Computed values

DFT (PBEsol) run on Al3Sc (space group Pm-3m), randomly placed Cl atoms on Al sites, 12.0 per 100 lattice sites, or 16% of the Al sites (remark: many defects may have changed form on relaxing) finished: root-mean-square displacement of the atoms from their lattice sites = 0.33 Å, largest principal strain against the perfect crystal at equal volume (in any cell, uncertain by up to 2 points) = 1.1 %
harmonic transition-state theory on RPBE//rev-vdW-DF2 run on reaction Mo(CH2CHCH2)Cp(CO)2* → MoCp(CO)2* + CH2CHCH2* on Mo(110) precovered with 9.1 CO per nm², in-plane cell area 1.75 nm² (remark: the barrier may be far too high, as the path may not begin at the reactant's lowest pose; any barrier to entering the layer is left out; may be too fast, as any rise to the separated fragments isn't counted) finished: log10 of the reaction probability per collision from the gas (300 °C, if the layer doesn't block it) = -28.2
r2SCAN ΔSCF on r2SCAN+rVV10 geometries run on amorphous Si₂N₂O with surface densities of 1.7 NH₂, 3.4 OH and 3.4 NH per nm², surface N atom (bonded to H and 3 Si; donating an H bond to O; 2.1 Å below the adsorbate-free surface's top heavy atom) beside intact adsorbed AlCl3, surface coverage 0.85 nm⁻² (remark: its lab check passed, but had no case like this; one small patch, and a learned potential made the glass; the surface is metastable, as it has a lower form; a bond of the surface opens) finished: core-level N 1s binding energy (from the vacuum level of the adsorbate-free surface, calibrated to one measured line) = 403.93 eV, core-level N 1s binding-energy shift (relative to the substrate's own line) = 1.73 eV, initial-state part of the N 1s shift (relative to the substrate's own line) = 1.56 eV, final-state (screening) part of the N 1s shift (relative to the substrate's own line) = 0.17 eV
DFT (r2SCAN) run on molybdenite (moly disulfide) (space group P6₃/mmc, no. 194), nearest-neighbor Hᵢ–Se_S pair, 2H phase, at the experimental lattice parameters, q = +1 finished: Bader charge of Mo (one atom 5.6 Å from the defect's centre) = 1.25 e
PBEsol on HSE06 geometries run on zinc-blende gallium monophosphide, Pt_Ga defect, charge +1, spin 1, about Cs symmetry, nucleus: Pt with 4 P at 2.31 to 2.34 Å, part of the defect and with the most spin (remark: transition-metal guests' couplings missed their lab check; the ground state is unsure; the orbital term is left out, and may be large) finished: axial ¹⁹⁵Pt hyperfine coupling b (A∥ = a + 2b) = -91.6 MHz
PBEsol on HSE06 geometries run on hafnium zirconate (HfZrO₄) (space group Pc, no. 7), Co_Hf defect, polar orthorhombic phase, Hf and Zr in alternate (001) planes, charge -3, spin 1, about C1 symmetry, nucleus: Hf with 8 O at 2.03 to 2.88 Å, 4.7 Å from the atom with the most spin (remark: hardly checked against measurements for such a metal; the isotropic part lacks core polarization) finished: isotropic ¹⁷⁷Hf hyperfine coupling a = -0.91 MHz, axial ¹⁷⁷Hf hyperfine coupling b (A∥ = a + 2b) = 0.05 MHz
optB86b-vdW on r2SCAN geometries run on rhenium (Re) (space group P6₃/mmc, no. 194), Sc diffusing by the vacancy mechanism, substituting for Re, as a complex with a vacant Re site (remark: the same calculation in r2SCAN missed its lab check on differences between solutes) finished: activation energy of diffusion with equilibrium vacancies = 4.51 eV, activation energy of diffusion at a fixed vacancy concentration = 1.17 eV
LAK with a full core hole on r2SCAN geometries run on amorphous 1:4:1 indium-gallium-zinc oxide, O atom (neighbours Ga at 1.82 Å (which has 4 O), Ga at 1.85 Å (4 O), Zn at 2.22 Å (5 O)), no defects, quench #5, broadening = 1 eV, energy calibrated to expt. ZnO peak (remark: such values missed their lab check; a learned potential made the glass) finished: onset of the O K-edge absorption (where the cross-section reaches 0.25 Mb) = 532.40 eV, centroid of the O K-edge absorption (over 528 to 548 eV) = 538.10 eV, peak energy of the O K-edge absorption (1st of 3 peaks) = 533.9 eV, peak energy of the O K-edge absorption (2nd of 3 peaks) = 535.5 eV, peak energy of the O K-edge absorption (3rd of 3 peaks) = 539.8 eV
r2SCAN-D4//ωB97X-D3(BJ) run on gas-phase dissociative ionization e⁻ + SePhCl → SePh + Cl⁺ + 2 e⁻ (remark: not checked against measurements) finished: thermochemical threshold energy at 0 K = 15.50 eV
harmonic transition-state theory on optB88-vdW//rev-vdW-DF2 run on adsorbed HCOOH → adsorbed HCOO + adsorbed H on Ru(101̄5) bearing 2.4 Me-amd ligands per nm², 1.69 nm² cell, Me-amd: N,N'-dimethylacetamidinate (remark: the same calculation in rev-vdW-DF2 missed its lab check on clean surfaces' barriers; any barrier to entering the layer is left out) finished: log10 of the reaction probability per collision from the gas (300 °C, if the layer doesn't block it) = 0.0
ωB97M-V//ωB97X-D3(BJ) run on gas-phase dissociation GaH2(hmds)⁻ → GaH(hmds) + H⁻, hmds: bis(trimethylsilyl)amido (remark: not checked against measurements) finished: dissociation energy at 0 K = 3.04 eV
rev-vdW-DF2 run on Si0.5Ge0.5(100), with OH on each dimer's Si and H on its Ge, on alternate sides of the row, band of the Si-O stretch of O bonded to Hf and Si (mixed with the Hf-O stretch of O bonded to Hf and Si; one mode per cell) at the reacting site after the step O-H* + HfCl4 → O-HfCl3* + HCl, 1.2 nm² cell (remark: one random arrangement of the alloy; the product may have lower forms) finished: harmonic wavenumber = 932 cm-1
PBE0-D3(BJ) on r2SCAN+rVV10 geometries run on amorphous Si₄₄O₆₆ (SiOₓ, x = 1.5), reaction Si-Si + HCl → Si-Cl + H-Si of one molecule with one Si-Si bond, one bond selected for low TS energy, r = 2.38 Å, CN(attacked Si) = 3 O + 1 Si, CN(leaving Si) = 2 O + 2 Si, angles to the bond at the leaving atom 108°, 108° and 115° (remark: the same calculation in r2SCAN+rVV10 missed its lab check on reaction energies; the glass is a bond-switching model) finished: reaction energy (from the free gas and the empty glass, negative if favourable) = -0.82 eV
DFT (r2SCAN) run on amorphous In-Ga-O with In:Ga = 1:1, O atom (bonded to 3 In and 1 Ga; 3.65 Å from the defect) at an O vacancy with one H 3.2 Å away (charge -1; as H on metal; the missing O was bonded to 1 In and 2 Ga; the metals nearest to the vacant site are In at 1.7 Å, Ga at 1.7 Å, Ga at 2.2 Å, Ga at 2.6 Å and Ga at 3.5 Å) (remark: not checked against measurements; a learned potential made the glass; metals trap two of the electrons, and in HSE06 such forms are almost never as stable as charge +1; includes a lasting rearrangement of the glass; without the cell's charged background, about 0.2 eV higher per unit of positive charge; with the core hole its sign may differ) finished: initial-state O 1s binding-energy shift (relative to its element's mean in the defect-free film) = 0.24 eV, initial-state O 1s binding-energy shift (relative to the same atom without the defect) = -0.14 eV
LAK on r2SCAN geometries run on amorphous In-Ga-Zn oxide (In:Ga:Zn = 2:3:1), O atom (bonded to 2 Ga and 2 Zn; to 2 Ga and 1 Zn without the defect; 2.37 Å from the defect) at interstitial H (charge -1; as a hydroxyl; nearest metals In at 2.3 Å, Ga at 2.5 Å, Ga at 2.6 Å, Ga at 2.7 Å and Zn at 3.0 Å) (remark: such values missed their lab check; a learned potential made the glass; metals trap two of the electrons, and in HSE06 such forms are almost never as stable as charge +1; includes a lasting rearrangement of the glass; the sign means little, as η is near 1) finished: quadrupole coupling C_Q of ¹⁷O = -3.16 MHz
r2SCAN on HSE06 geometries run on zircon-type hafnium(IV) silicate, Ti_Hf defect, charge -2, spin 1, about Cs symmetry, nucleus: Si with 4 O at 1.60 to 1.63 Å, 3.53 Å from the atom with the most spin finished: net spin on the atom (in its Voronoi cell) = 0.006 electrons